First-principles data

An Au_Cu center in Ni₄Cu₄Zn [No. 139] (substitution level 1/12) was studied in r²SCAN+SOC, where its density of electronic states g(E) within roughly 0.4 eV on either side of the Fermi level equals 0.952 states/eV per atom.

A Mg_Zr⁰ center in Mg₃Zr [No. 123] (32-atom host supercell) was studied in HISS, where its density of electronic states g(E) within roughly 0.4 eV on either side of the Fermi level equals 0.475 states/eV per atom.

Within r²SCAN, a neutral La-on-Al antisite (site 2 of 4) in LaCu4Al8 [Immm] (26-atom cell, from the pure elements) is found to have a formation energy of 2.26 eV.

Within GW (G0W0 from HSE06), a Zn_Ag center in Na₂AgCl₃ [No. 12] (substitution level 1/5) is found to have a theoretical maximum gap around the Fermi energy of 2.185 eV and a theoretical energy separation between the highest filled and lowest empty states of 2.165 eV.

Within GGA-PBEsol, GdLa₂O₃ [No. 164] is found to have a net magnetic moment μ of 1.11 Bohr magnetons per atom.

ordered Mo₀.₇₅W₀.₂₅SeS [No. 8] was studied in PBEsol+DMFT, where its largest local d moment surviving at long times in the paramagnet equals 0.077 μB and its largest instantaneous d-electron local moment equals 1.740 μB.

Within GGA-PBEsol, NbMo₂CrN₂ [No. 99] is found to have an a-axis lattice constant of 3.031 Å, a unit cell dimension c of 7.566 Å, a density of 8.713 g cm⁻³, a ⟨dNN⟩ of 2.075 Å and a mean shortest distance from Mo to any other atom of 2.070 Å.

La₂Y₄Sn₃N₂ [No. 119] was studied in GGA-PBEsol, where its E_form equals -1.07 eV/atom.

Within HSE, BaCaCdAsBi [No. 36] is found to have a theoretical minimum vertical band gap of 0.812 eV.

Within r²SCAN, a V_N⁰ center (site 5 of 8) in Y₃Sc₅N₈ [No. 8] (32 atoms per supercell, pure elements as reference) is found to have a formation energy of 3.88 eV.

Within r²SCAN+rVV10, a Ga_Sn center in a sheet of HfSn₂S₆ (substitution level 1/8) is found to have a work function Φ of 7.16 eV.

Ti3NbN [Pm-3m] was studied in optB88-vdW, where its density of electronic states g(E) within roughly 0.4 eV on either side of the Fermi level equals 0.718 states/eV per atom.